First-principles data

Task: estimate the v2-sregTM result for the (110) surface of Ti2CoGa [P4/mmm] (3.9 Å film).
Answer: density of states within about 0.2 eV of the Fermi level 0.969 states/eV per atom

Q: What does GGA-PBEsol give for the (100) surface of Ir2Co4Pt [Imm2] (5.2 Å film)?
A: The density of states within about 0.2 eV of the Fermi level is 1.421 states/eV per atom, the spin polarisation near the Fermi level is -20.81 % and the largest spin moment on one atom is 1.925 μB.

Task: estimate the HSE result for the (11-20) face of MgScS2 [R-3m, #166] (10.8 Å film).
Answer: density of states within about 0.2 eV of the Fermi level 0.465 states/eV per atom

Task: estimate the GGA-PBEsol result for the (11-20) face of Ba2Pd6SiAs [R-3m, #166] (10.0 Å film).
Answer: density of states within about 0.2 eV of the Fermi level 0.312 states/eV per atom

Task: estimate the HSE result for the (100) face of YFe4Si2 [P42/mnm, #136] (10.5 Å film).
Answer: density of states within about 0.2 eV of the Fermi level 0.425 states/eV per atom, spin polarisation near the Fermi level -13.51 % and largest spin moment on one atom 3.030 μB

Q: What does PBEsol+U give for HoPdBi [F-43m]?
A: The density of states within about 0.2 eV of the Fermi level is 2.359 states/eV per atom, the mean Fermi velocity is 1.237 10⁵ m/s, the spin polarisation near the Fermi level is -76.52 % and the largest spin moment on one atom is 3.320 μB.

Task: estimate the r²SCAN result for the (10-10) surface of C14 CeOs2 [P63/mmc] (9.2 Å film).
Answer: density of states within about 0.2 eV of the Fermi level 1.929 states/eV per atom

Q: What does HSE give for the (101) surface of Ta3WMn2 [P4/mmm] (11.7 Å film)?
A: The density of states within about 0.2 eV of the Fermi level is 0.366 states/eV per atom, the spin polarisation near the Fermi level is 24.01 % and the largest spin moment on one atom is 4.357 μB.

Q: What does GGA-PBEsol give for Pt2Ni3B2 [C2/m, #12]?
A: The density of states within about 0.2 eV of the Fermi level is 0.494 states/eV per atom, the shear modulus (Hill average) is 76.27 GPa, the Young's modulus (Hill average) is 208.7 GPa, the Poisson's ratio (Hill average) is 0.368, the longitudinal speed of sound in a polycrystal is 5.207 km/s and the transverse speed of sound in a polycrystal is 2.377 km/s.

Q: What does PBEsol+SOC give for CeAgPb [P63mc, #186]?
A: The density of states within about 0.2 eV of the Fermi level is 2.566 states/eV per atom, the largest spin moment on one atom is 0.840 μB and the largest orbital moment on one atom, in size is 0.708 μB.

Task: estimate the vdW-DF-C09 result for fcc Pd.
Answer: density of states within about 0.2 eV of the Fermi level 2.283 states/eV per atom and mean Fermi velocity 2.807 10⁵ m/s

Q: What does BLYP give for the (110) surface of Nb2MnPd [P4/mmm] (6.1 Å film) (remark: doubtful)?
A: The density of states within about 0.2 eV of the Fermi level is 0.606 states/eV per atom.

Q: What does mBEEF give for the (100) surface of Sc2Au2Zn3 [C2/m] (13.2 Å film)?
A: The density of states within about 0.2 eV of the Fermi level is 0.580 states/eV per atom.

Task: estimate the r²SCAN result for Ti5Zn2Al [I4/mmm].
Answer: density of states within about 0.2 eV of the Fermi level 0.983 states/eV per atom

Q: What does HSE give for the (001) face of AuAg6Zn2 [C2/m, #12] (9.5 Å film)?
A: The density of states within about 0.2 eV of the Fermi level is 0.286 states/eV per atom.

Task: estimate the rVV10 result for Zr3Pt2AuAl3 [P-62m, #189].
Answer: density of states within about 0.2 eV of the Fermi level 0.527 states/eV per atom

Q: What does r²SCAN give for NiGaF6 [R-3, #148] (remark: doubtful: the run may have ended in a false, metastable or unconverged electronic or spin state)?
A: The density of states within about 0.2 eV of the Fermi level is 0.796 states/eV per atom and the spin polarisation near the Fermi level is 16.10 %.

Q: What does GGA-PBEsol give for the (010) face of Sc3NiZn2 [Cmmm, #65] (6.9 Å film)?
A: The density of states within about 0.2 eV of the Fermi level is 1.213 states/eV per atom.

Q: What does r²SCAN give for the (001) face of Ti4In2C [I41/amd, #141] (12.7 Å film)?
A: The density of states within about 0.2 eV of the Fermi level is 0.954 states/eV per atom.

Q: What does WC give for the (010) face of Ca2Fe2Ge2N [C2/m, #12] (5.9 Å film)?
A: The density of states within about 0.2 eV of the Fermi level is 0.751 states/eV per atom, the spin polarisation near the Fermi level is -21.80 % and the largest spin moment on one atom is 1.976 μB.

Q: What does r²SCAN+D3(BJ) give for the (100) surface of LaPt3Sb [I4mm] (8.3 Å film)?
A: The density of states within about 0.2 eV of the Fermi level is 0.589 states/eV per atom.

Q: What does r²SCAN+rVV10+SOC give for the (001) face of Zr2Ti2N3 [C2/m, #12] (10.2 Å film)?
A: The density of states within about 0.2 eV of the Fermi level is 0.545 states/eV per atom.

Task: estimate the HSE result for the (11-20) face of SrCa2Zn2Si2 [R-3m, #166] (6.3 Å film).
Answer: density of states within about 0.2 eV of the Fermi level 0.394 states/eV per atom

Q: What does HSE12s give for the (10-11) face of Rh2ZnSn4 [R-3m, #166] (11.1 Å film) (remark: doubtful)?
A: The density of states within about 0.2 eV of the Fermi level is 0.426 states/eV per atom.

Task: estimate the r²SCAN result for a (11-20)-oriented film of SrPdSb (about 9 Å thick (on the ordered crystal's own axes), with Bi for the outermost Sb) (remark: doubtful).
Answer: density of states within about 0.2 eV of the Fermi level 0.655 states/eV per atom

Q: What does r²SCAN give for HfCoSi [P4/nmm, #129]?
A: The density of states within about 0.2 eV of the Fermi level is 0.646 states/eV per atom.

Task: estimate the r²SCAN+SOC result for the (100) face of Nb8Ir [I4/mmm, #139] (9.7 Å film).
Answer: density of states within about 0.2 eV of the Fermi level 1.051 states/eV per atom

Task: estimate the WC result for the (11-20) face of Cr2GaC [R-3m, #166] (8.5 Å film).
Answer: density of states within about 0.2 eV of the Fermi level 0.809 states/eV per atom, spin polarisation near the Fermi level 30.06 % and largest spin moment on one atom 2.637 μB

Task: estimate the r²SCAN result for the (001) face of Al [Fm-3m, #225] (12.0 Å film).
Answer: density of states within about 0.2 eV of the Fermi level 0.394 states/eV per atom

Q: What does r²SCAN+rVV10+SOC give for the (101) face of Ta8Mo [I4/mmm, #139] (12.3 Å film) (remark: doubtful)?
A: The density of states within about 0.2 eV of the Fermi level is 1.022 states/eV per atom.

Task: estimate the HSE result for the (11-20) surface of YHf2N3 [P-3m1] (6.5 Å film).
Answer: density of states within about 0.2 eV of the Fermi level 0.310 states/eV per atom

Task: estimate the HSE12s+SOC result for the (110) surface of Ti2RuAu [P4/mmm] (4.3 Å film).
Answer: density of states within about 0.2 eV of the Fermi level 0.816 states/eV per atom